We ran DFT-HSE06 on LaCo₂SiN [Cmcm] (on the lattice of LaMn2SiN) and found that its theoretical bandgap is 0.00 eV.
When Na₂MnF₆ [P3̄1m] (spins alternating (0001) planes) is calculated with DFT (LDA), the magnetic moment is 0.00 Bohr magnetons per atom.
When Sr4PBiS [I4mm] is calculated with DFT-PBEsol, the cell volume per atom is 34.3 Å^3/atom.
When MgCoNi₃O₈ [R3̄m] is calculated with DFT-PBEsol, the cell volume per atom is 10.0 Å^3/atom.
When TiCl₂ (titanium(II) chloride) [Fmm2] (+1% biaxial strain in the (010) plane) is calculated with DFT (LDA) (remark: doubtful), the electron band mass is 1.00 m₀.
We ran DFT-r2SCAN on In₃AlGaP₂As₃ [Pm] and found that its electron band mass is 0.08 m₀.
When Sr₂Pd₄As₃ [I4̄m2] (at 2 GPa) is calculated with DFT-PBEsol, the theoretical bandgap is 0.00 eV.
When CsAuS₂ [Cmcm] is calculated with DFT (LDA), the mh* (harmonic average over directions) is 1.093 m₀.